At the PBEsol level, the (11-20) surface of BaSrCu2Si2 in P-3m1 (6.1 Å film) shows a density of states within about 0.2 eV of the Fermi level of 0.744 states/eV per atom.
At the r2SCAN level, Au3In4Bi3 (11-20) in No. 156 (4.4 Å thick layer) shows a surface energy of 0.38 J/m2.